Relaxed structures from a DFT study of Be at the Σ3 (111)[1-10] symmetric tilt grain boundary in bcc Mo

They can include metastable forms and reference structures, such as a clean host or a free molecule. Learned potentials proposed many of the starting structures, and made any amorphous part.

A slab (1 Be and 119 Mo atoms), relaxed in r2SCAN with the first 20 atoms held:
120
Lattice="8.9117 0 0 4.4559 7.7178 0 0 0 39.11" pbc="T T F"
Mo 5.629 3.098 18.113
Mo 10.085 3.098 18.113
Mo 7.857 6.957 18.113
Mo 12.313 6.957 18.113
Mo 1.177 0.522 18.783
Mo 5.633 0.522 18.783
Mo 3.405 4.381 18.783
Mo 7.861 4.381 18.783
Mo 3.335 1.945 20.019
Mo 7.791 1.945 20.019
Mo 5.563 5.804 20.019
Mo 10.019 5.804 20.019
Mo 1.04 0.786 21.205
Mo 5.496 0.786 21.205
Mo 3.268 4.644 21.205
Mo 7.724 4.644 21.205
Mo 5.498 3.351 21.928
Mo 9.954 3.351 21.928
Mo 7.726 7.21 21.928
Mo 12.182 7.21 21.928
Mo 7.861 1.78 6.494
Mo 5.613 5.671 6.496
Mo 10.11 5.671 6.496
Be 3.405 1.807 6.729
Mo 5.648 3.096 7.236
Mo 10.075 3.096 7.236
Mo 7.861 6.932 7.234
Mo 12.317 6.952 7.215
Mo 1.226 0.544 7.944
Mo 5.585 0.544 7.944
Mo 3.405 4.32 7.941
Mo 7.861 4.377 8.011
Mo 7.861 1.785 8.935
Mo 5.616 5.672 8.936
Mo 10.107 5.672 8.936
Mo 3.405 1.804 9.053
Mo 5.641 3.094 9.84
Mo 10.082 3.094 9.84
Mo 7.861 6.94 9.837
Mo 12.317 6.949 9.824
Mo 1.165 0.51 10.794
Mo 5.646 0.51 10.794
Mo 3.406 4.391 10.793
Mo 7.862 4.377 10.775
Mo 3.406 1.804 11.677
Mo 7.862 1.803 11.69
Mo 5.632 5.665 11.69
Mo 10.091 5.665 11.69
Mo 5.634 3.09 12.612
Mo 10.089 3.089 12.612
Mo 7.862 6.948 12.611
Mo 12.318 6.947 12.613
Mo 1.187 0.521 13.505
Mo 5.626 0.521 13.505
Mo 3.406 4.365 13.505
Mo 7.862 4.375 13.507
Mo 3.407 1.801 14.433
Mo 7.862 1.799 14.421
Mo 5.634 5.66 14.421
Mo 10.091 5.661 14.421
Mo 5.637 3.09 15.321
Mo 10.089 3.09 15.321
Mo 7.863 6.945 15.319
Mo 12.319 6.947 15.316
Mo 1.173 0.521 16.224
Mo 5.635 0.522 16.224
Mo 3.404 4.386 16.222
Mo 7.86 4.382 16.22
Mo 3.407 1.801 17.145
Mo 7.863 1.801 17.152
Mo 5.635 5.661 17.152
Mo 10.091 5.661 17.152
Mo 3.266 2.073 22.868
Mo 7.722 2.073 22.867
Mo 5.494 5.932 22.866
Mo 9.95 5.932 22.867
Mo 1.042 0.782 23.799
Mo 5.497 0.782 23.798
Mo 3.27 4.641 23.799
Mo 7.725 4.641 23.8
Mo 5.494 3.359 24.685
Mo 9.95 3.359 24.685
Mo 7.722 7.217 24.685
Mo 12.178 7.218 24.684
Mo 3.266 2.07 25.586
Mo 7.722 2.07 25.587
Mo 5.494 5.929 25.587
Mo 9.95 5.929 25.587
Mo 1.039 0.783 26.495
Mo 5.495 0.783 26.495
Mo 3.267 4.641 26.495
Mo 7.723 4.641 26.494
Mo 5.495 3.357 27.411
Mo 9.951 3.357 27.411
Mo 7.723 7.216 27.411
Mo 12.179 7.216 27.411
Mo 3.267 2.071 28.326
Mo 7.722 2.071 28.325
Mo 5.495 5.93 28.325
Mo 9.95 5.93 28.325
Mo 1.039 0.782 29.259
Mo 5.495 0.782 29.259
Mo 3.267 4.641 29.259
Mo 7.723 4.641 29.259
Mo 5.495 3.355 30.153
Mo 9.951 3.355 30.153
Mo 7.723 7.214 30.153
Mo 12.178 7.214 30.153
Mo 3.267 2.066 31.157
Mo 7.723 2.066 31.157
Mo 5.495 5.925 31.157
Mo 9.951 5.925 31.157
Mo 1.039 0.781 31.882
Mo 5.495 0.781 31.882
Mo 3.267 4.64 31.882
Mo 7.723 4.64 31.882
Mo 5.495 3.349 32.607
Mo 9.951 3.349 32.607
Mo 7.723 7.208 32.607
Mo 12.179 7.207 32.607

A slab (119 Mo atoms), relaxed in r2SCAN with the first 20 atoms held:
119
Lattice="8.9117 0 0 4.4559 7.7178 0 0 0 39.11" pbc="T T F"
Mo 5.629 3.098 18.113
Mo 10.085 3.098 18.113
Mo 7.857 6.957 18.113
Mo 12.313 6.957 18.113
Mo 1.177 0.522 18.783
Mo 5.633 0.522 18.783
Mo 3.405 4.381 18.783
Mo 7.861 4.381 18.783
Mo 3.335 1.945 20.019
Mo 7.791 1.945 20.019
Mo 5.563 5.804 20.019
Mo 10.019 5.804 20.019
Mo 1.04 0.786 21.205
Mo 5.496 0.786 21.205
Mo 3.268 4.644 21.205
Mo 7.724 4.644 21.205
Mo 5.498 3.351 21.928
Mo 9.954 3.351 21.928
Mo 7.726 7.21 21.928
Mo 12.182 7.21 21.928
Mo 7.86 1.754 6.503
Mo 5.583 5.695 6.505
Mo 10.135 5.694 6.505
Mo 12.315 6.959 7.242
Mo 5.682 3.124 7.274
Mo 10.036 3.124 7.274
Mo 7.86 6.899 7.271
Mo 1.197 0.535 8.037
Mo 5.61 0.535 8.036
Mo 3.404 4.364 8.036
Mo 7.859 4.385 8.023
Mo 3.404 1.811 8.818
Mo 7.86 1.781 8.951
Mo 5.607 5.684 8.952
Mo 10.113 5.684 8.952
Mo 5.643 3.102 9.843
Mo 10.077 3.102 9.844
Mo 7.86 6.943 9.843
Mo 12.316 6.955 9.877
Mo 1.19 0.53 10.777
Mo 5.62 0.53 10.777
Mo 3.405 4.367 10.778
Mo 7.86 4.382 10.779
Mo 3.405 1.808 11.655
Mo 7.861 1.81 11.705
Mo 5.632 5.668 11.705
Mo 10.089 5.668 11.705
Mo 5.634 3.093 12.612
Mo 10.088 3.093 12.612
Mo 7.861 6.951 12.612
Mo 12.317 6.952 12.605
Mo 1.189 0.525 13.512
Mo 5.622 0.525 13.513
Mo 3.405 4.365 13.512
Mo 7.861 4.378 13.513
Mo 3.406 1.803 14.428
Mo 7.862 1.799 14.422
Mo 5.632 5.663 14.422
Mo 10.092 5.664 14.422
Mo 5.636 3.092 15.326
Mo 10.089 3.092 15.326
Mo 7.862 6.947 15.325
Mo 12.318 6.949 15.323
Mo 1.174 0.524 16.218
Mo 5.633 0.524 16.218
Mo 3.404 4.386 16.218
Mo 7.86 4.383 16.218
Mo 3.407 1.801 17.148
Mo 7.863 1.801 17.155
Mo 5.633 5.662 17.155
Mo 10.091 5.662 17.155
Mo 3.266 2.073 22.867
Mo 7.722 2.073 22.866
Mo 5.494 5.932 22.866
Mo 9.95 5.932 22.866
Mo 1.042 0.782 23.799
Mo 5.498 0.782 23.799
Mo 3.27 4.641 23.799
Mo 7.726 4.641 23.799
Mo 5.494 3.36 24.684
Mo 9.95 3.36 24.684
Mo 7.722 7.218 24.684
Mo 12.178 7.218 24.684
Mo 3.267 2.071 25.587
Mo 7.722 2.071 25.587
Mo 5.494 5.93 25.587
Mo 9.95 5.93 25.587
Mo 1.039 0.784 26.494
Mo 5.495 0.784 26.494
Mo 3.267 4.643 26.494
Mo 7.723 4.643 26.493
Mo 5.496 3.359 27.411
Mo 9.951 3.359 27.411
Mo 7.723 7.217 27.411
Mo 12.179 7.218 27.411
Mo 3.267 2.073 28.324
Mo 7.723 2.073 28.324
Mo 5.495 5.932 28.324
Mo 9.951 5.932 28.324
Mo 1.04 0.784 29.259
Mo 5.495 0.784 29.259
Mo 3.268 4.643 29.259
Mo 7.723 4.643 29.259
Mo 5.495 3.357 30.152
Mo 9.952 3.357 30.152
Mo 7.723 7.216 30.152
Mo 12.179 7.216 30.152
Mo 3.268 2.068 31.159
Mo 7.724 2.068 31.158
Mo 5.496 5.927 31.158
Mo 9.952 5.927 31.158
Mo 1.04 0.784 31.882
Mo 5.496 0.784 31.882
Mo 3.268 4.643 31.882
Mo 7.724 4.643 31.882
Mo 5.496 3.352 32.606
Mo 9.952 3.352 32.606
Mo 7.724 7.21 32.606
Mo 12.18 7.21 32.606

A slab (1 Be and 119 Mo atoms), relaxed in r2SCAN with the first 20 atoms held:
120
Lattice="8.9117 0 0 4.4559 7.7178 0 0 0 39.11" pbc="T T F"
Mo 5.629 3.098 18.113
Mo 10.085 3.098 18.113
Mo 7.857 6.957 18.113
Mo 12.313 6.957 18.113
Mo 1.177 0.522 18.783
Mo 5.633 0.522 18.783
Mo 3.405 4.381 18.783
Mo 7.861 4.381 18.783
Mo 3.335 1.945 20.019
Mo 7.791 1.945 20.019
Mo 5.563 5.804 20.019
Mo 10.019 5.804 20.019
Mo 1.04 0.786 21.205
Mo 5.496 0.786 21.205
Mo 3.268 4.644 21.205
Mo 7.724 4.644 21.205
Mo 5.498 3.351 21.928
Mo 9.954 3.351 21.928
Mo 7.726 7.21 21.928
Mo 12.182 7.21 21.928
Mo 3.405 1.802 6.503
Mo 7.861 1.802 6.503
Mo 5.633 5.661 6.503
Mo 10.089 5.661 6.502
Mo 5.633 3.092 7.223
Mo 10.089 3.092 7.223
Mo 7.862 6.951 7.223
Mo 12.317 6.951 7.223
Mo 1.178 0.518 7.933
Mo 5.634 0.518 7.933
Mo 3.406 4.377 7.933
Mo 7.862 4.377 7.933
Mo 3.406 1.806 8.954
Mo 7.862 1.806 8.954
Mo 5.634 5.665 8.954
Mo 10.09 5.665 8.953
Mo 5.634 3.092 9.841
Mo 10.09 3.091 9.841
Mo 7.862 6.95 9.841
Mo 12.318 6.95 9.841
Mo 1.178 0.52 10.789
Mo 5.634 0.521 10.789
Mo 3.406 4.379 10.789
Mo 7.862 4.379 10.789
Mo 3.406 1.808 11.691
Mo 7.862 1.808 11.691
Mo 5.634 5.666 11.691
Mo 10.09 5.666 11.691
Mo 5.634 3.091 12.615
Mo 10.09 3.091 12.615
Mo 7.862 6.949 12.615
Mo 12.318 6.95 12.615
Mo 1.179 0.518 13.51
Mo 5.634 0.518 13.51
Mo 3.406 4.376 13.51
Mo 7.862 4.377 13.51
Mo 3.407 1.802 14.42
Mo 7.863 1.802 14.421
Mo 5.635 5.661 14.421
Mo 10.091 5.661 14.42
Mo 5.635 3.09 15.32
Mo 10.091 3.09 15.32
Mo 7.863 6.949 15.32
Mo 12.319 6.949 15.32
Mo 1.176 0.525 16.221
Mo 5.632 0.525 16.22
Mo 3.404 4.383 16.22
Mo 7.86 4.383 16.22
Mo 3.407 1.802 17.154
Mo 7.863 1.802 17.154
Mo 5.635 5.661 17.154
Mo 10.091 5.661 17.153
Mo 3.267 2.074 22.867
Mo 7.721 2.074 22.867
Mo 5.494 5.931 22.867
Mo 9.95 5.933 22.872
Mo 1.042 0.781 23.79
Mo 5.497 0.783 23.8
Mo 3.27 4.641 23.8
Mo 7.725 4.641 23.8
Mo 5.493 3.36 24.691
Mo 9.949 3.356 24.694
Mo 7.717 7.221 24.694
Mo 12.181 7.221 24.694
Mo 3.266 2.071 25.589
Mo 7.722 2.071 25.589
Mo 5.494 5.931 25.589
Mo 9.95 5.931 25.582
Mo 1.038 0.785 26.509
Mo 5.494 0.778 26.5
Mo 3.261 4.645 26.501
Mo 7.728 4.646 26.501
Mo 5.495 3.358 27.422
Mo 9.95 3.381 27.401
Mo 7.743 7.205 27.403
Mo 12.158 7.205 27.403
Mo 3.272 2.075 28.327
Mo 7.716 2.075 28.327
Mo 5.494 5.924 28.326
Mo 9.95 5.93 28.362
Mo 1.038 0.784 29.142
Mo 5.494 0.785 29.281
Mo 3.267 4.641 29.279
Mo 7.721 4.641 29.279
Mo 9.95 3.298 30.147
Mo 5.494 3.355 30.147
Mo 7.67 7.244 30.149
Mo 12.23 7.244 30.149
Mo 3.251 2.059 31.193
Mo 7.737 2.059 31.194
Mo 5.494 5.939 31.188
Mo 9.95 5.926 31.203
Be 1.038 0.777 31.662
Mo 5.494 0.764 31.897
Mo 3.251 4.65 31.898
Mo 7.736 4.65 31.898
Mo 5.494 3.349 32.58
Mo 9.949 3.26 32.553
Mo 7.643 7.254 32.556
Mo 12.255 7.254 32.556

A slab (119 Mo atoms), relaxed in r2SCAN with the first 20 atoms held:
119
Lattice="8.9117 0 0 4.4559 7.7178 0 0 0 39.11" pbc="T T F"
Mo 5.629 3.098 18.113
Mo 10.085 3.098 18.113
Mo 7.857 6.957 18.113
Mo 12.313 6.957 18.113
Mo 1.177 0.522 18.783
Mo 5.633 0.522 18.783
Mo 3.405 4.381 18.783
Mo 7.861 4.381 18.783
Mo 3.335 1.945 20.019
Mo 7.791 1.945 20.019
Mo 5.563 5.804 20.019
Mo 10.019 5.804 20.019
Mo 1.04 0.786 21.205
Mo 5.496 0.786 21.205
Mo 3.268 4.644 21.205
Mo 7.724 4.644 21.205
Mo 5.498 3.351 21.928
Mo 9.954 3.351 21.928
Mo 7.726 7.21 21.928
Mo 12.182 7.21 21.928
Mo 3.405 1.794 6.502
Mo 7.861 1.793 6.502
Mo 5.633 5.653 6.502
Mo 10.089 5.652 6.502
Mo 5.633 3.085 7.222
Mo 10.089 3.085 7.222
Mo 7.861 6.944 7.222
Mo 12.317 6.943 7.222
Mo 1.177 0.51 7.932
Mo 5.633 0.51 7.932
Mo 3.405 4.369 7.932
Mo 7.861 4.369 7.932
Mo 3.406 1.799 8.953
Mo 7.862 1.799 8.953
Mo 5.634 5.658 8.953
Mo 10.089 5.658 8.953
Mo 5.634 3.085 9.841
Mo 10.089 3.085 9.841
Mo 7.862 6.944 9.841
Mo 12.318 6.944 9.841
Mo 1.178 0.514 10.788
Mo 5.634 0.514 10.788
Mo 3.406 4.373 10.788
Mo 7.862 4.373 10.788
Mo 3.406 1.802 11.69
Mo 7.862 1.802 11.69
Mo 5.634 5.66 11.69
Mo 10.09 5.66 11.69
Mo 5.634 3.085 12.614
Mo 10.09 3.085 12.614
Mo 7.862 6.944 12.614
Mo 12.318 6.944 12.614
Mo 1.179 0.513 13.509
Mo 5.634 0.513 13.51
Mo 3.406 4.372 13.51
Mo 7.862 4.372 13.51
Mo 3.407 1.798 14.42
Mo 7.863 1.798 14.42
Mo 5.635 5.657 14.42
Mo 10.091 5.657 14.42
Mo 5.635 3.087 15.319
Mo 10.091 3.087 15.32
Mo 7.863 6.946 15.32
Mo 12.319 6.946 15.32
Mo 1.176 0.523 16.221
Mo 5.632 0.523 16.22
Mo 3.404 4.381 16.22
Mo 7.86 4.381 16.22
Mo 3.407 1.801 17.154
Mo 7.863 1.801 17.154
Mo 5.635 5.66 17.153
Mo 10.091 5.66 17.153
Mo 3.266 2.074 22.866
Mo 7.721 2.074 22.866
Mo 5.494 5.931 22.866
Mo 9.95 5.932 22.867
Mo 1.042 0.78 23.794
Mo 5.498 0.783 23.8
Mo 3.272 4.64 23.8
Mo 7.724 4.64 23.8
Mo 5.494 3.359 24.687
Mo 9.95 3.353 24.689
Mo 7.716 7.221 24.689
Mo 12.183 7.221 24.689
Mo 3.264 2.069 25.592
Mo 7.725 2.069 25.592
Mo 5.494 5.932 25.593
Mo 9.95 5.929 25.579
Mo 1.039 0.784 26.531
Mo 5.495 0.783 26.495
Mo 3.267 4.642 26.495
Mo 7.723 4.642 26.495
Mo 5.495 3.357 27.413
Mo 9.951 3.37 27.4
Mo 7.736 7.208 27.401
Mo 12.167 7.208 27.4
Mo 3.261 2.067 28.332
Mo 7.729 2.067 28.333
Mo 5.495 5.936 28.331
Mo 9.951 5.929 28.327
Mo 1.039 0.781 29.25
Mo 5.495 0.791 29.268
Mo 3.274 4.636 29.268
Mo 7.716 4.636 29.268
Mo 9.951 3.349 30.108
Mo 5.495 3.354 30.143
Mo 7.717 7.216 30.108
Mo 12.185 7.216 30.108
Mo 3.253 2.056 31.197
Mo 7.737 2.057 31.196
Mo 5.495 5.942 31.195
Mo 9.951 5.924 31.194
Mo 5.495 0.75 31.89
Mo 3.242 4.654 31.891
Mo 7.749 4.653 31.891
Mo 9.951 3.145 32.473
Mo 7.545 7.31 32.474
Mo 12.358 7.309 32.474
Mo 5.495 3.347 32.563

A slab (1 Be and 120 Mo atoms), relaxed in r2SCAN with the first 20 atoms held:
121
Lattice="8.9117 0 0 4.4559 7.7178 0 0 0 39.11" pbc="T T F"
Mo 5.629 3.098 18.113
Mo 10.085 3.098 18.113
Mo 7.857 6.957 18.113
Mo 12.313 6.957 18.113
Mo 1.177 0.522 18.783
Mo 5.633 0.522 18.783
Mo 3.405 4.381 18.783
Mo 7.861 4.381 18.783
Mo 3.335 1.945 20.019
Mo 7.791 1.945 20.019
Mo 5.563 5.804 20.019
Mo 10.019 5.804 20.019
Mo 1.04 0.786 21.205
Mo 5.496 0.786 21.205
Mo 3.268 4.644 21.205
Mo 7.724 4.644 21.205
Mo 5.498 3.351 21.928
Mo 9.954 3.351 21.928
Mo 7.726 7.21 21.928
Mo 12.182 7.21 21.928
Be 5.632 0.518 5.878
Mo 3.411 1.797 6.469
Mo 7.852 1.797 6.469
Mo 5.632 5.661 6.465
Mo 10.088 5.668 6.471
Mo 5.632 3.05 7.189
Mo 10.088 3.089 7.219
Mo 7.895 6.97 7.19
Mo 12.281 6.969 7.19
Mo 1.176 0.508 7.934
Mo 3.411 4.378 7.933
Mo 7.853 4.378 7.934
Mo 5.632 0.516 8.162
Mo 5.633 5.662 8.923
Mo 3.402 1.806 8.953
Mo 7.863 1.806 8.953
Mo 10.088 5.659 8.953
Mo 10.088 3.09 9.845
Mo 5.633 3.116 9.871
Mo 7.837 6.935 9.871
Mo 12.339 6.935 9.871
Mo 1.177 0.518 10.782
Mo 5.633 0.518 10.807
Mo 3.405 4.378 10.782
Mo 7.86 4.377 10.782
Mo 3.404 1.805 11.697
Mo 7.862 1.805 11.697
Mo 5.633 5.664 11.704
Mo 10.089 5.663 11.698
Mo 5.633 3.09 12.609
Mo 10.089 3.089 12.617
Mo 7.861 6.947 12.608
Mo 12.318 6.947 12.608
Mo 1.178 0.517 13.519
Mo 5.633 0.516 13.528
Mo 3.405 4.374 13.518
Mo 7.862 4.374 13.518
Mo 3.406 1.8 14.423
Mo 7.862 1.8 14.423
Mo 5.634 5.66 14.423
Mo 10.09 5.659 14.422
Mo 5.635 3.092 15.334
Mo 10.09 3.089 15.328
Mo 7.86 6.946 15.334
Mo 12.32 6.946 15.334
Mo 1.175 0.525 16.221
Mo 5.632 0.523 16.22
Mo 3.402 4.382 16.221
Mo 7.861 4.382 16.221
Mo 3.406 1.801 17.16
Mo 7.863 1.801 17.16
Mo 5.635 5.661 17.165
Mo 10.091 5.659 17.161
Mo 3.266 2.073 22.866
Mo 7.722 2.073 22.866
Mo 5.494 5.932 22.865
Mo 9.95 5.932 22.865
Mo 1.042 0.782 23.8
Mo 5.498 0.782 23.8
Mo 3.27 4.641 23.8
Mo 7.725 4.641 23.8
Mo 5.494 3.359 24.684
Mo 9.95 3.359 24.684
Mo 7.721 7.217 24.684
Mo 12.178 7.217 24.684
Mo 3.266 2.07 25.587
Mo 7.722 2.07 25.587
Mo 5.494 5.929 25.587
Mo 9.95 5.929 25.587
Mo 1.039 0.782 26.493
Mo 5.495 0.782 26.493
Mo 3.267 4.641 26.493
Mo 7.723 4.641 26.493
Mo 5.495 3.357 27.41
Mo 9.951 3.357 27.41
Mo 7.723 7.216 27.41
Mo 12.179 7.216 27.41
Mo 3.267 2.071 28.324
Mo 7.722 2.071 28.324
Mo 5.495 5.93 28.324
Mo 9.95 5.93 28.324
Mo 1.039 0.781 29.258
Mo 5.495 0.781 29.258
Mo 3.267 4.64 29.258
Mo 7.723 4.64 29.258
Mo 5.495 3.354 30.151
Mo 9.951 3.354 30.151
Mo 7.723 7.213 30.151
Mo 12.179 7.213 30.151
Mo 3.267 2.065 31.158
Mo 7.723 2.065 31.158
Mo 5.495 5.924 31.157
Mo 9.951 5.924 31.158
Mo 1.039 0.781 31.881
Mo 5.495 0.781 31.881
Mo 3.267 4.64 31.881
Mo 7.723 4.64 31.881
Mo 5.495 3.348 32.605
Mo 9.951 3.348 32.605
Mo 7.723 7.207 32.605
Mo 12.179 7.207 32.605
